1. Ni2La2GeSi (P-6m2): MACE-MPA-0 (machine-learned potential) formation energy -0.72 eV per atom
2. Pt4HfS2Se8 (Cm): rVV10 formation energy -0.53 eV per atom
3. Al6Pt2Ti3Ta (P3m1): GGA-PBEsol formation energy -0.65 eV per atom
4. PbSnSSe (Cm): r2SCAN+SOC (remark: doubtful: it includes the strain energy of another functional's geometry) formation energy -0.48 eV per atom
5. Pt3Pd3Y2Si (P1): r²SCAN formation energy -1.08 eV per atom
6. RhIr2Fe (I-4m2): optB88-vdW (remark: doubtful: it includes the strain energy of another functional's geometry) formation energy -0.06 eV per atom
7. Ni10CoFe (C2/m): GGA-PBEsol (remark: doubtful: two programs disagree under PBEsol) formation energy -0.03 eV per atom
8. ScSbSe2Te (Cm): LDA (remark: doubtful: it includes the strain energy of another functional's geometry) formation energy -0.84 eV per atom
9. Ta2PtTe6 (C2/m): r2SCAN+rVV10 formation energy -0.38 eV per atom
10. Al8Pt6Si (R-3): HSE formation energy -1.09 eV per atom
11. TiCuGe (I4/mmm): HSE (remark: doubtful: it includes the strain energy of another functional's geometry) formation energy -0.49 eV per atom
12. Cu5Rh (R32): MACE-MPA-0 (machine-learned potential) formation energy 0.02 eV per atom
13. CuNaRbAs (P21/m): HSE formation energy -0.42 eV per atom
14. HgTeCl (P-1): mBEEF (remark: doubtful: it includes the strain energy of another functional's geometry) formation energy -0.49 eV per atom
15. Sb6S2Se2Te5 (C2/m), sheet, 1 layer: LDA (remark: doubtful: it includes the strain energy of another functional's geometry) formation energy -0.14 eV per atom
16. RuMo2Nb3 (Cmmm): GGA-PBEsol formation energy -0.20 eV per atom